Calculations on trigonal Se4SnV (P3m1) (on the lattice of VSnS4) with DFT (LDA) yield a mean density of states in a window of roughly ±0.2 eV centred on EF of 0.423 states/eV per atom, a spin polarisation in the vicinity of the Fermi level of 15.26 % and a largest atomic spin magnetic moment of 0.836 Bohr magnetons.